First-principles data

GaYN2 (P-6m2) by PET-OMat-S (machine-learned potential) -> lowest optical phonon frequency at Γ (imaginary shown as negative) -264.1 1/cm
Pd3AuBiSn (P3m1) by MACE-MPA-0 (machine-learned potential) -> heat of formation -0.3 eV/atom
SnGeSi2N4 (I-4) by DFT (r2SCAN) -> near-Fermi-level density of states (DOS, window half-width ≈ 0.2 eV) 0.107 states/eV per atom
ZrNb3O8 (C222), on the lattice of ZrTi3O8 by DFT-PBEsol -> average nearest-neighbor distance 1.942 Å, mean distance between the niobium site and the 6 closest atoms 1.973 Å
MgGeTi2O6 (R3), +3% biaxial strain in the (11-20) plane by PBE+U -> computed direct band gap 2.329 eV
Na (Fm-3m) by DFT-PBEsol -> near-Fermi-level density of states (DOS, window half-width ≈ 0.2 eV) 0.461 states/eV per atom, Fermi velocity averaged over the Fermi surface 10.61 10⁵ m/s, intraband plasma frequency ω_p (isotropic average) 6.031 eV, ρ × λ (directional average) 13.97 10⁻¹⁶ Ω m², E − E_bcc 2.02 meV/atom [experiment: Na (Im-3m): plasma energy 5.91 eV (from optical plasma edge, core polarisation neglected)]
W6ZnSiSe6 (P-6), +0.75% uniaxial strain along [0001] by LAK -> near-Fermi-level density of states (DOS, window half-width ≈ 0.4 eV) 0.284 states/eV per atom
In4NPSb2 (R3m) by DFT-PBEsol -> near-Fermi-level density of states (DOS, window half-width ≈ 0.2 eV) 0.196 states/eV per atom
GaInO3 (R32), -1.5% uniaxial strain along [0001] by DFT (r2SCAN) (remark: doubtful) -> hole conductivity effective mass (directional harmonic mean) 2.671 mₑ
Ni3Cu3Sn2 (Pmm2), +2.4% biaxial strain in the (001) plane by DFT (LDA) (remark: doubtful) -> largest Ni–ligand distance in the first coordination shell 2.740 Å
PbHgSSe (R3m), at 2 GPa by rev-vdW-DF2 -> change in cell volume -4.894 %
HfPtS4 (P2/m), +1.5% uniaxial strain along [100] by HSE06@PBE -> computed direct band gap 1.788 eV